When AlCoAg14 in Cmmm is calculated with DFT-LDA, the net magnetic moment μ is 0.11 μ_B/atom.
When hexagonal YZnIn in P6̄m2 is calculated with HSE, the density of electronic states g(E) within roughly 0.2 eV on either side of the Fermi level is 0.469 states/eV per atom and the average Fermi velocity is 7.119 10⁵ m/s.
When tetragonal HoY₂O₄I in P4/mmm is calculated with r²SCAN, the volume per atom is 18.0 Å³/atom.
We ran DD-PBE0 on hexagonal Sb₂Si₃S₉ in P6₃/m ((0001) biaxial strain, ε = +2%) and found that its calculated minimum direct energy gap is 2.896 eV.
We ran r²SCAN+D3(BJ)-ATM on trigonal V₆AlSn in P3̄ and found that its formation energy from the elements is -0.15 eV atom⁻¹.
When delafossite CuInO2 in R-3m (+3.38% shear strain between [0001] and [11-20]) is calculated with HSE, the calculated bandgap is 1.70 eV.
We ran PET-OMat-S (machine-learned potential) on Li2ThAs2 in P-3m1 and found that its formation energy from the elements is -1.02 eV atom⁻¹.
We ran r²SCAN on Sc3Ga2Al3P8 in Cmm2 (-1.6% biaxial strain in the (001) plane) and found that its first-shell Al bond distance (max.) is 2.373 Å and its out-of-plane strain normal to (001) is 1.775 %.
When tetragonal CsNa₂AgO₂ in I4/mmm is calculated with DFT-LDA, the arithmetic mean of the Voigt and Reuss shear moduli is 15.47 GPa, the VRH Young's modulus is 42.09 GPa, the second-order elastic constant C11 is 80.56 GPa, the second-order elastic constant C12 is 33.09 GPa and the second-order elastic constant C13 is 32.59 GPa.
When C2H4P4 in Cc (at 1.5 GPa) is calculated with HSE06+D3, the volume per atom is 14.8 Å³/atom.
When orthorhombic Pd₄Cu₃Ga in Cmmm (Cmmm-type order, 33% pairs of dissimilar atoms) is calculated with GGA-PBEsol, the density of electronic states g(E) within roughly 0.4 eV on either side of the Fermi level is 0.265 states/eV per atom and the energy difference ΔE with respect to the I4/mmm ordered configuration is 12.79 meV atom⁻¹.
When monoclinic CaSc₂SiO₆ in Cc is calculated with rigid-ion Morse (force field), the bulk modulus B0 is 103 GPa.
When PtLi8 in I4/mmm (-3.6% biaxial strain in the (001) plane) is calculated with r²SCAN, the density of electronic states g(E) within roughly 0.2 eV on either side of the Fermi level is 0.365 states/eV per atom.
We ran GGA-PBEsol on orthorhombic CoFe₂Ni₅ in Cmmm and found that its formation energy from the elements is -0.05 eV atom⁻¹.
When hexagonal Zr₅Sb₄ in P6₃/mcm (-3% biaxial strain in (112̄0), no Poisson relaxation) is calculated with rSCAN, the density of electronic states g(E) within roughly 0.4 eV on either side of the Fermi level is 0.540 states/eV per atom.
We ran LAK on rhombohedral InGaSb₂ in R3̄m and found that its volume per atom is 27.9 Å³/atom.
We ran r²SCAN+D3(BJ)-ATM on C6H5NO3 in P21/m (at 2 GPa) and found that its electron effective mass m* is 1.70 m₀.
We ran r²SCAN on monoclinic BaSrAu₂Sn in Cm and found that its density is 8.459 g cm⁻³, its mean nearest-neighbour (NN) spacing is 3.049 Å, its a is 17.14 Å, its lattice constant b is 6.448 Å, its cell parameter along the c axis is 9.379 Å and its β (conventional cell) is 123.1 degrees.
We ran GGA-PBEsol on PtNi2CuTi4 in P4mm and found that its bulk modulus B0 is 169 GPa.
We ran MACE-MPA-0 (machine-learned potential) on triclinic CaAg₂SnSSe₃ in P1 and found that its bulk modulus B0 is 24 GPa.
We ran DFT-LDA on orthorhombic MgPb₃Se₃Te in Pmm2 and found that its median of the optical transition energies is 2.364 eV.
When Hf2SiGe in Fm-3m (at 12 GPa) is calculated with r²SCAN, the volume per atom is 16.6 Å³/atom.
When cubic Ta₆AgAu in Pm3̄ is calculated with GGA-PBEsol, the density of electronic states g(E) within roughly 0.2 eV on either side of the Fermi level is 1.482 states/eV per atom.
When cubic perovskite potassium niobate is calculated with AM05, the onset energy of strong light absorption (abs. coeff. 10/μm) is 2.169 eV, the reflectance R at λ = 589 nm is 30.42 %, the refractive index n (λ = 589 nm) is 3.430, the extinction coefficient k at 589 nm is 0.304, the refractive index n (λ = 193 nm) is 1.683 and the extinction coefficient k at 193 nm is 0.707. Measurements on KNbO3 (amorphous) find a refractive index of 2.119 (barrier layer amorphised by He ion implantation, waveguide mode profiling).
When orthorhombic SiO₂ (silica) in P2₁2₁2₁ ((010) biaxial strain, ε = -1%) is calculated with HSE, the calculated bandgap is 7.57 eV. As measured, unstrained SiO2 (quartz, P3121) has a band gap of 9.0 eV (approximate).
When hexagonal NbS₂ (niobium disulfide) in P6₃/mmc (lattice parameters set to NbSe₂ values) is calculated with rev-vdW-DF2, the density of electronic states g(E) within roughly 0.4 eV on either side of the Fermi level is 0.647 states/eV per atom.
When rhombohedral Ga₄SbBi₃ in R3m is calculated with GGA-PBEsol, the density of electronic states g(E) within roughly 0.2 eV on either side of the Fermi level is 0.081 states/eV per atom.
We ran PET-OMat-S (machine-learned potential) on tetragonal CdAu₅P in P4/mmm and found that its formation energy from the elements is 0.00 eV atom⁻¹.
When tetragonal Fe₂ZnSi in P4/mmm (under uniaxial strain of +4.5% in the [001] direction) is calculated with LDA (VWN), the net magnetic moment μ is 0.34 μ_B/atom.
When pyrite-type lead dioxide ((001) biaxial strain, ε = -0.5%) is calculated with r²SCAN, the density is 10.26 g cm⁻³, the mean nearest-neighbour (NN) spacing is 2.187 Å, the minimum first-shell distance around Pb is 2.187 Å, the first-shell Pb bond distance (max.) is 2.199 Å and the out-of-plane strain normal to (001) is 0.545 %. Experimentally, unstrained PbO2 (plattnerite (tetragonal), P42/mnm) has a density of 9.4 g/cm³.
When Co3PtPd3Al in C2/c is calculated with PET-OMat-S (machine-learned potential), the formation energy from the elements is -0.16 eV atom⁻¹.
When tetragonal Ba₂TaGeO₆ in P4/mmm is calculated with GGA-PBEsol, the second-order elastic constant C33 is 170.1 GPa, the second-order elastic constant C44 is 89.59 GPa, the Poisson's ratio νH in the Hill approximation is 0.225, the polycrystalline longitudinal sound velocity is 5.756 km/s, the transverse sound velocity vt of the polycrystalline aggregate is 3.429 km/s and the Debye temperature from elastic wave velocities is 475.6 K.